First-principles data

orthorhombic LaYCu3 (Cmcm); r2SCAN meta-GGA; total magnetic moment per atom: 0.0 μB per atom
orthorhombic BiSc6S4 (Cmcm); r2SCAN+rVV10; enthalpy of formation: -1.7 eV/atom
hexagonal molybdenum sulfoselenide (MoSeS) (P63mc); HSE06+D3; enthalpy of formation: -0.9 eV/atom
orthorhombic Y6O (Pnma); r2SCAN meta-GGA; incompressibility: 52 GPa
triclinic SiC3P4O12N8H20 (P1); HSE06+D3; enthalpy of formation: -1.0 eV/atom
orthorhombic YTi4N6 (Cmcm), (130) surface plane; r2SCAN meta-GGA; workfunction: 2.9 eV
monoclinic Hf2CoSi2 (C2/m), (20-1) surface plane; the study of adsorption in HSE06+D4 (starting from r2SCAN's structures); HSE06+D4 adsorption energy of oxygen: -1.84 eV
orthorhombic Tm2AlTe (Cmcm), neutral Al vacancy (V_{Al}); r2SCAN+rVV10 (remark: 4f moments left out); vacancy-induced change in total magnetic moment: 0.00 Bohr magnetons
majindeite (Mg2Mo3O8); HSE06 hybrid DFT; calculated bandgap: 3.0 eV
Bi12NiIn3O28 (P1); r2SCAN meta-GGA; density: 8.78 g/cm^3; formation energy with respect to competing phases: 51 meV per atom; atomisation energy per atom: 3.93 eV/atom
hexagonal CsTbS2 (P63/mmc); r2SCAN, averaged at 300 K, over all directions; average effective mass of holes: 1.33 m₀
tetragonal CrCo4 (I4/m), (120) surface plane; r2SCAN meta-GGA; surface energy per unit area: 2.5 J m⁻²
cubic La4Os6O19 (I23); r2SCAN meta-GGA; total magnetic moment per atom: 0.1 μB per atom
BaSrBi3 (Pnna); r2SCAN+rVV10; incompressibility: 35 GPa
monoclinic Ca3SnSi2O9 (P21/c), (100) surface plane; r2SCAN meta-GGA; surface energy per unit area: 1.2 J m⁻²
tetragonal GaSn2As (I-42d); r2SCAN+rVV10; V/N: 29 Å³/atom
hexagonal Nb2Co3Ge (P63/mmc), (11-20) surface plane; r2SCAN meta-GGA; surface energy per unit area: 2.4 J m⁻²
monoclinic Ca2Cu2Si (C2/c), (100) surface plane; r2SCAN meta-GGA; workfunction: 2.4 eV
orthorhombic CaTi2SnO6 (Pmn21); the study of doping limits (r2SCAN, against HSE06's band edges); E_CBM − E_pin for n-type doping: 1.03 eV
tetragonal SrCu2Zn9 (I41/amd); r2SCAN meta-GGA; density: 7.19 g/cm^3; formation energy with respect to competing phases: -7 meV per atom; atomisation energy per atom: 2.12 eV/atom; D(EF): 0.31 per eV per atom
Ca2SiS4 (Pnma), neutral S vacancy; r2SCAN meta-GGA; vacancy-induced change in total magnetic moment: 0.00 Bohr magnetons
rhombohedral C3A (Ca3Al2O6) (R-3); r2SCAN meta-GGA; density: 2.97 g/cm^3; formation energy with respect to competing phases: 74 meV per atom; atomisation energy per atom: 5.99 eV/atom; vs experimental value: Ca3Al2O6 (cubic, Pa-3): density 3.02 g/cm³
tetragonal AcNbO4 (I41/a); r2SCAN meta-GGA; V/N: 15 Å³/atom
tetragonal Fe5Si2B (I4/mcm); GGA-PBEsol; V/N: 10 Å³/atom
hexagonal ordered Zr0.5Ti0.5B2 (P6/mmm), (10-13) surface plane; r2SCAN+rVV10; surface energy per unit area: 3.7 J m⁻²
hexagonal Nb2PtAl3 (P63/mmc); r2SCAN+rVV10; total magnetic moment per atom: 0.0 μB per atom
hexagonal Zr2GaN (P63/mmc), dilute solid solution of bromine; GGA-PBEsol; ΔH_sol(Br on N site): 2.59 eV; N-site substitutional solution enthalpy of Br at solute saturation: 4.36 eV; relaxation volume of Br on the N site: 16.1 Å³
orthorhombic TaNb2O7F (Cmmm); HSE06 hybrid DFT; calculated smallest direct gap: 3.97 eV; calculated electronic band gap Eg with SOC included: 3.27 eV; density: 6.28 g/cm^3; formation energy with respect to competing phases: 31 meV per atom
tetragonal ZnIn2SnP4 (I-42m); r2SCAN+rVV10; density: 4.67 g/cm^3; formation energy with respect to competing phases: 8 meV per atom; atomisation energy per atom: 3.38 eV/atom
trigonal YGaTeO6 (P-31c); the study of doping limits (r2SCAN, against HSE06's band edges); E_pin(p-type) − E_VBM: 1.74 eV
triclinic Hg16Cd15AuO16Se16 (P1); r2SCAN meta-GGA; incompressibility: 57 GPa
AuSn3Se2 (I4/mmm), (110) surface; r2SCAN meta-GGA; surface energy per unit area: 0.3 J m⁻²